When HF2⁻-induced Si–N scission of Si(NHSiH3)(OSiH3)(OH)-NHSiH3 (SiON cluster model) in water (3 additional explicit H₂O, etchant at 1 mol L⁻¹, associative reaction path) is calculated with LC-ωPBE-D3(BJ)/SMD//B3LYP-D4 (remark: this method missed its lab check; the change with temperature is unreliable; ωB97M-V's Si-N barriers are far below those from measured etch rates), the log10 of the Eyring rate per bond in s⁻¹ (80 °C, 1 mol/L of etchant) is 3.7.

When the cleavage of the Hf–O bond by aqueous F⁻ in the Hf(OH)3-OHf(OH)3 cluster model of HfO2 (no further explicit waters, etchant at 1 mol/L, a path on which the metal first binds the new group) is calculated with ωB97M-V/C-PCM//B3LYP-D4 (remark: this method missed its lab check; the change with temperature is unreliable; the metal has fewer neighbors than in many solids, so may react far more easily than its film; the metal may hold too few waters; with so few waters the separated reactants lie too high, so the etchant seems too reactive; ωB97M-V's barriers on metals are below measured ones; forms with a further bridge, which can be much lower, were left out), the log10 of the Eyring rate per bond in s⁻¹ (80 °C, 1 mol/L of etchant) is -7.3.

When the cleavage of the Ge–Si bond by aqueous F⁻ in the GeH(SiH3)F-SiH3 cluster model of SiGe (3 additional explicit H₂O, etchant at 1 mol L⁻¹, associative reaction path) is calculated with r²SCAN-D4/SMD//B3LYP-D4 (remark: this method missed its lab check; the change with temperature is unreliable; ωB97M-V's barriers for Ge and SiGe are far above those from measured etch rates), the log10 of the Eyring rate per bond in s⁻¹ (80 °C, 1 mol/L of etchant) is -9.7.

When the aqueous cleavage of the Si-O bond of SiF3-OGe(OH)3 (a cluster model of SiGe's oxide) by F⁻ (3 further explicit waters, etchant at 1 mol/L, associative path) is calculated with ωB97M-V/C-PCM//B3LYP-D4 (remark: this method missed its lab check; the change with temperature is unreliable), the log10 of the Eyring rate per bond in s⁻¹ (80 °C, 1 mol/L of etchant) is 5.1.

We ran ωB97M-V/C-PCM//B3LYP-D4 on the aqueous cleavage of the Si-O bond of SiF2-O in the ring SiF2O(SiH2O)4 (a cluster model of SiO2) by OH⁻ (3 additional explicit H₂O, etchant at 1 mol L⁻¹, associative reaction path) (remark: this method missed its lab check; the change with temperature is unreliable) and found that its log10 of the Eyring rate per bond in s⁻¹ (80 °C, 1 mol/L of etchant) is 4.1.

We ran PBE0-D3(BJ)/SMD//B3LYP-D4 on the aqueous cleavage of the Ge-Ge bond of Ge(GeH3)2F-GeH3 (a cluster model of germanium) by HF2⁻ (3 further explicit waters, etchant at 1 mol/L, associative path) (remark: this method missed its lab check; the change with temperature is unreliable; ωB97M-V's barriers for Ge and SiGe are far above those from measured etch rates) and found that its log10 of the Eyring rate per bond in s⁻¹ (80 °C, 1 mol/L of etchant) is -8.8.

When the aqueous cleavage of the Ge-O bond of Ge(GeH3)3-OH (a cluster model of germanium) by HCl (3 further explicit waters, etchant at 1 mol/L, its parts already together, direct path with no adduct) is calculated with r²SCAN-D4/SMD//B3LYP-D4 (remark: this method missed its lab check; the change with temperature is unreliable), the log10 of the Eyring rate per bond in s⁻¹ (80 °C, 1 mol/L of preassociated etchant) is 7.2.

We ran r²SCAN-D4/SMD//B3LYP-D4 on the splitting of the Si–N linkage of SiF3-NHSiH3 (a molecular model of silicon nitride) by a pair of HF molecules in aqueous media (reactants plus 3 explicit H2O, preformed etchant complex conc. 1 M, associative mechanism) (remark: this method missed its lab check; the change with temperature is unreliable; rough, as its top isn't a saddle; ωB97M-V's Si-N barriers are far below those from measured etch rates) and found that its log10 of the Eyring rate per bond in s⁻¹ (80 °C, 1 mol/L of preassociated etchant) is 6.9.